Within r2SCAN, Mg2IrIn [P4/mmm] is found to have a mean net atomic charge of Mg from Bader analysis of 1.59 e, a mean net atomic charge of Ir from Bader analysis of -2.39 e and a mean net atomic charge of In from Bader analysis of -0.78 e. HfCrB₄ [No. 55] was studied in r2SCAN, where its mean net atomic charge of Hf from Bader analysis equals 1.90 e, its mean net atomic charge of Cr from Bader analysis equals 0.85 e and its mean net atomic charge of B from Bader analysis equals -0.69 e. Within r2SCAN, sulvanite-type Cu3TaSe4 [P-43m] is found to have a mean net atomic charge of Cu from Bader analysis of 0.35 e, a mean net atomic charge of Ta from Bader analysis of 1.67 e and a mean net atomic charge of Se from Bader analysis of -0.68 e. Within r2SCAN, Hf₂MnRu [No. 123] is found to have a mean net atomic charge of Hf from Bader analysis of 1.27 e, a mean net atomic charge of Mn from Bader analysis of -0.87 e and a mean net atomic charge of Ru from Bader analysis of -1.67 e. Within r2SCAN, La3Al2Sn3 [Cmcm] is found to have a mean net atomic charge of La from Bader analysis of 1.25 e, a mean net atomic charge of Al from Bader analysis of 0.38 e and a mean net atomic charge of Sn from Bader analysis of -1.51 e. Within r2SCAN, V₁₂Ga₃Ge [No. 47] is found to have a mean net atomic charge of V from Bader analysis of 0.41 e, a mean net atomic charge of Ga from Bader analysis of -1.18 e and a mean net atomic charge of Ge from Bader analysis of -1.41 e. ZrCoNiSn [No. 216] was studied in r2SCAN, where its mean net atomic charge of Zr from Bader analysis equals 1.45 e, its mean net atomic charge of Co from Bader analysis equals -0.58 e, its mean net atomic charge of Ni from Bader analysis equals -0.71 e and its mean net atomic charge of Sn from Bader analysis equals -0.16 e. Within r2SCAN, Hf2Ni3AgAl2 [P3m1] is found to have a mean net atomic charge of Hf from Bader analysis of 1.67 e, a mean net atomic charge of Ni from Bader analysis of -1.69 e, a mean net atomic charge of Ag from Bader analysis of -1.30 e and a mean net atomic charge of Al from Bader analysis of 1.52 e.